a-(Ti0.63Hf0.37)O2 by r2SCAN+rVV10 (remark: a learned potential made the glass) -> harmonic c_V at 500 K 0.515 J g⁻¹ K⁻¹, harmonic c_V at 600 K 0.534 J g⁻¹ K⁻¹
cobalt-tantalum-tungsten metallic glass (68 at.% Co, 20 at.% Ta and 12 at.% W) by r2SCAN (remark: a learned potential made the glass; some cells are partly ordered) -> harmonic c_V at 500 K 0.248 J g⁻¹ K⁻¹, harmonic c_V at 600 K 0.249 J g⁻¹ K⁻¹
amorphous indium-germanium-tellurium (17 at.% In, 40 at.% Ge and 43 at.% Te) by r2SCAN+rVV10 (remark: a learned potential made the glass) -> harmonic c_V at 100 K 0.189 J g⁻¹ K⁻¹, harmonic c_V at 150 K 0.214 J g⁻¹ K⁻¹, harmonic c_V at 200 K 0.225 J g⁻¹ K⁻¹, harmonic c_V at 250 K 0.230 J g⁻¹ K⁻¹, harmonic c_V at 300 K 0.234 J g⁻¹ K⁻¹, harmonic c_V at 400 K 0.237 J g⁻¹ K⁻¹
amorphous C38Si24B20N18 at 3.048 g/cm³ by r2SCAN+rVV10 (remark: a learned potential made the glass) -> harmonic c_V at 500 K 1.12 J g⁻¹ K⁻¹, harmonic c_V at 600 K 1.23 J g⁻¹ K⁻¹
a-(Zr0.65Ti0.35)O2 by r2SCAN+rVV10 (remark: a learned potential made the glass) -> harmonic c_V at 100 K 0.190 J g⁻¹ K⁻¹, harmonic c_V at 150 K 0.307 J g⁻¹ K⁻¹, harmonic c_V at 200 K 0.399 J g⁻¹ K⁻¹, harmonic c_V at 250 K 0.467 J g⁻¹ K⁻¹, harmonic c_V at 300 K 0.516 J g⁻¹ K⁻¹, harmonic c_V at 400 K 0.579 J g⁻¹ K⁻¹
amorphous germanium-tellurium-sulfur (8 at.% Ge, 9 at.% Te and 83 at.% S) by r2SCAN+rVV10 (remark: a learned potential made the glass) -> harmonic c_V at 500 K 0.542 J g⁻¹ K⁻¹, harmonic c_V at 600 K 0.550 J g⁻¹ K⁻¹
a-Ta-Zr-Ge-O (cation ratio Ta:Zr:Ge = 40:40:20) by r2SCAN+rVV10 (remark: a learned potential made the glass) -> harmonic c_V at 500 K 0.442 J g⁻¹ K⁻¹, harmonic c_V at 600 K 0.459 J g⁻¹ K⁻¹
iron-cobalt-tantalum-boron metallic glass (45 at.% Fe, 15 at.% Co, 13 at.% Ta and 27 at.% B) by r2SCAN (remark: a learned potential made the glass) -> harmonic c_V at 500 K 0.382 J g⁻¹ K⁻¹, harmonic c_V at 600 K 0.389 J g⁻¹ K⁻¹